Computed values

Crystal & Space group & System & Functional & Result \\
\hline
C1 P1 Ti1 W1 & R3m, #160 & - & r²SCAN & calculated electronic band gap 0.00 eV \\
In3 O6 Ti1 & R3, #146 & - & DFT-LDA & magnetization M 0.00 μB per atom \\
Al1 Ga1 N2 & P3m1, #156 & - & GW (G₀W₀@PBE) & calculated Eg^dir 4.062 eV \\
Bi3 Ge1 Sb1 Te7 & P3m1, #156 & +1.2% biaxial strain in the (0001) plane & rev-vdW-DF2 & cell volume per atom 33.3 Å³ per atom \\